Calculated properties

Si(100)-(2×1), with one H on each dimer atom, cell's unreacted Si-H bonds (7, held in place) around the step Si-H* + HfCl4 → Si-Cl* + HfHCl3, 1.2 nm² cell
functional: PBEsol Born charges
remark: not checked against measurements; the product may have lower forms; rough, from few k-points
summed infrared intensity of their stretches (after the step, field normal to the surface): 75 km/mol